{"formula": "monoclinic CoGe", "sg": "C2/m", "case": "+3% biaxial strain in the (001) plane", "xc": "DFT (PBEsol)", "N(E) within ~0.2 eV of EF [states/eV per atom]": 0.690}